First-principles data

Within r2SCAN, monoclinic SnGaZn₁₁ (space group #12) is found to have a calculated energy band gap of 0.00 eV. tetragonal Al₃AuBa (space group #107) was studied in r2SCAN, where its calculated energy band gap equals 0.00 eV. monoclinic Bi₂GaPd₈ (space group #12) was studied in r2SCAN, where its N_4d(E_F) of Pd in states/(eV·Pd atom) equals 0.26, its N_4s(E_F) of Ga in states/(eV·Ga atom) equals 0.059, its N_4p(E_F) of Ga in states/(eV·Ga atom) equals 0.28, its N_6s(E_F) of Bi in states/(eV·Bi atom) equals 0.061 and its N_6p(E_F) of Bi in states/(eV·Bi atom) equals 0.42. Within r2SCAN, orthorhombic Ga₃ZnCa₄ (space group #25) is found to have an interband contribution to ε_2 at 3 eV of 7.6 and an interband contribution to ε_2 at 5 eV of 5.4. monoclinic In₅Pt₂Sc₄ (space group #10) was studied in r2SCAN, where its 5p-projected electron count per In site in the occupied bands equals 2.3 and its barycentre of the filled part of the In 5p band referenced to the Fermi energy equals -2.74 eV. MgNiPdF6 (space group P42nm) was studied in r2SCAN+U, where its magnesium electric field gradient (V_zz) equals 0.54 ×10²¹ V/m², its Mg quadrupolar asymmetry parameter η_Q equals 0.45, its modulus of the magnesium nuclear quadrupole coupling e²Qq/h equals 2.60 MHz, its highest NQR transition frequency for Mg equals 0.751 MHz, its nickel electric field gradient (V_zz) equals -0.68 ×10²¹ V/m² and its Ni quadrupolar asymmetry parameter η_Q equals 0.18. orthorhombic Ga₂Sr₅ (space group #72) was studied in r2SCAN, where its intraband plasma frequency equals 0.54 eV, its Fermi velocity v_F (rms) equals 1.98 ×10⁵ m/s, its ρ_0 × λ equals 382 ×10⁻¹⁶ Ω m², its plasma frequency along the direction where it is lowest equals 0.38 eV, its maximum Drude plasma frequency equals 0.67 eV and its product of bulk resistivity and mean free path (ρ_0λ) along the optimal axis equals 265 ×10⁻¹⁶ Ω m². Within r2SCAN+rVV10, triclinic C₁₆H₂₈Cu₄I₄N₄O₂S₂ (space group #2) is found to have an energy above the ground-state hull of 180 meV/atom, an E_coh per atom of 4.23 eV atom⁻¹, a theoretical density of 2.64 g/cc and a ΔH_f (incl. SOC) of -0.190 eV atom⁻¹. tetragonal MoVTiO₆ (space group #102) was studied in r2SCAN+U, where its closest Mo–O contact distance equals 1.91 Å, its closest Ti–O contact distance equals 1.91 Å and its closest V–O contact distance equals 1.97 Å. Ti3ZnC (space group Cmcm) was studied in r2SCAN, where its density of states at the Fermi level equals 0.59 per eV per atom. Within r2SCAN, tetragonal In₅RuZr (space group #123) is found to have a reflectance dip wavelength of 640 nm and a reflectivity at the bottom of the spectral dip of 46 %. Within r2SCAN+rVV10, trigonal PdLaBr (space group #164) is found to have a lanthanum electric field gradient (V_zz) of -0.76 ×10²¹ V/m², a La quadrupolar asymmetry parameter η_Q of 0.00, a modulus of the lanthanum nuclear quadrupole coupling e²Qq/h of 3.79 MHz, a highest NQR transition frequency for La of 0.812 MHz, a bromine electric field gradient (V_zz) of -2.25 ×10²¹ V/m² and a Br quadrupolar asymmetry parameter η_Q of 0.00. Within r2SCAN, rhombohedral USrBa₂O₆ (space group #148) is found to have a 2p-projected electron count per O site in the occupied bands of 4.9 and a centre of gravity of the occupied O 2p states with respect to the top of the valence band of -1.54 eV. triclinic VCu₂BiO₆ (space group #2) was studied in r2SCAN, where its stiffness coefficient c11 equals 170 GPa, its stiffness coefficient c12 equals 74.4 GPa, its stiffness coefficient c13 equals 67.3 GPa, its stiffness coefficient c22 equals 132 GPa, its stiffness coefficient c23 equals 78.7 GPa and its stiffness coefficient c33 equals 163 GPa. Within r2SCAN, Pd8BAs2 (space group C2/m) is found to have a ⟨q_Bader⟩(Pd) of -0.06 e, a ⟨q_Bader⟩(B) of 0.18 e and a ⟨q_Bader⟩(As) of 0.16 e. Within r2SCAN shifted to the HSE06 gap, trigonal SrBa₂Si₆O₁₂N₂ (space group #147) is found to have a static refractive index n(0) of 1.69, an optical permittivity ε_opt of 2.86, a refractive index at a wavelength of 589 nm of 1.71, a double refraction at long wavelengths of 0.013, a 589 nm birefringence of 0.013 and an Abbe number V_d of 67. orthorhombic PbSr₂F₆ (space group #71) was studied in r2SCAN shifted to the HSE06 gap with spin–orbit coupling, where its photon energy hν at the 1 per micron onset of direct absorption equals 6.27 eV, its calculated energy difference ΔE (absorption onset minus band gap) equals 0.41 eV, its photon energy hν at the 10 per micron onset of direct absorption equals 6.27 eV, its α_direct at λ = 589 nm equals 0.00 per μm and its limiting efficiency of a 0.5-micrometre-thick solar cell based on the direct absorption spectrum equals 0.0 %. Within r2SCAN, SrRuSn3 (space group I4mm) is found to have an intensity reflection coefficient at 450 nm of 48 %, an intensity reflection coefficient at 550 nm of 49 %, an intensity reflection coefficient at 633 nm of 53 % and an intensity reflection coefficient at 650 nm of 54 %. orthorhombic C₁₉H₁₂N₂O₂ (space group #20) was studied in r2SCAN with spin–orbit coupling, where its valence-band spin splitting equals 0.00 meV and its spin splitting Δ_CB equals 0.00 meV. cubic ZnRh₂Cr (space group #225) was studied in r2SCAN, where its closest Cr–Rh contact distance equals 2.59 Å and its closest Rh–Zn contact distance equals 2.59 Å. tetragonal SnRu₅Ta₂B₂ (space group #127) was studied in r2SCAN, where its interband contribution to ε_2 at 0.5 eV equals 29, its interband contribution to ε_2 at 0.75 eV equals 9.0, its interband contribution to ε_2 at 1 eV equals 11, its interband contribution to ε_2 at 1.25 eV equals 14, its interband contribution to ε_2 at 1.5 eV equals 22 and its interband contribution to ε_2 at 2 eV equals 25. Within r2SCAN, rhombohedral Cu₂RhMgSc₄ (space group #166) is found to have an intraband plasma frequency of 4.09 eV, a Fermi velocity v_F (rms) of 3.97 ×10⁵ m/s, a ρ_0 × λ of 12.4 ×10⁻¹⁶ Ω m², a plasma frequency along the direction where it is lowest of 3.61 eV, a maximum Drude plasma frequency of 4.32 eV and a product of bulk resistivity and mean free path (ρ_0λ) along the optimal axis of 11.1 ×10⁻¹⁶ Ω m². Within r2SCAN, orthorhombic AgNi₂Y₆ (space group #71) is found to have a d_NN(Ni–Ni) of 2.32 Å, a closest Y–Ni contact distance of 2.74 Å and a closest Y–Ag contact distance of 3.00 Å. Within r2SCAN shifted to the HSE06 gap, monoclinic HgCuBaF₆ (space group #5) is found to have a static refractive index n(0) of 1.53, an optical permittivity ε_opt of 2.35, a refractive index at a wavelength of 589 nm of 1.54, a double refraction at long wavelengths of 0.062, a 589 nm birefringence of 0.066 and an Abbe number V_d of 62. Within r2SCAN, cubic BiAu₄Sb (space group #216) is found to have a d_NN(Au–Au) of 2.82 Å, a closest Au–Bi contact distance of 3.31 Å and a closest Au–Sb contact distance of 3.31 Å. Within r2SCAN+rVV10 shifted to the HSE06 gap, GdSI (space group Pmmn) is found to have a static refractive index n(0) of 2.16, an optical permittivity ε_opt of 4.68, a refractive index at a wavelength of 589 nm of 2.27, a double refraction at long wavelengths of 0.092, a 589 nm birefringence of 0.114 and an Abbe number V_d of 15. Bi3BS6 (space group Cmc21) was studied in r2SCAN, where its stiffness coefficient c11 equals 90.5 GPa, its stiffness coefficient c12 equals 25.7 GPa, its stiffness coefficient c13 equals 58.7 GPa, its stiffness coefficient c22 equals 67.9 GPa, its stiffness coefficient c23 equals 49.4 GPa and its stiffness coefficient c33 equals 93.7 GPa. Within r2SCAN, orthorhombic Ga₄Sc₂Y (space group #71) is found to have a colour parameter L* of 74, a CIE a* of 3, a b* of 7 and a colour coordinate C* (CIELAB) of 8. tetragonal InRb₄SbBr₁₂ (space group #123) was studied in r2SCAN with spin–orbit coupling, where its valence-band spin splitting equals 0.00 meV, its spin-splitting coefficient α_VB equals 0.00 eV Å, its spin splitting Δ_CB equals 0.00 meV and its conduction-band spin-splitting constant α equals 0.00 eV Å. CsRb2VCl6 (space group P21/m) was studied in r2SCAN+U+rVV10, where its 3p-projected electron count per Cl site in the occupied bands equals 5.6 and its centre of gravity of the occupied Cl 3p states with respect to the top of the valence band equals -2.10 eV. Within HSE06, monoclinic Mn₃MgCuO₈ (space group #12) is found to have a calculated energy band gap of 2.54 eV. orthorhombic Rh₂Mg₉Ca₃ (space group #71) was studied in r2SCAN, where its N_3d(E_F) of Ca in states/(eV·Ca atom) equals 0.60 and its N_4d(E_F) of Rh in states/(eV·Rh atom) equals 0.43.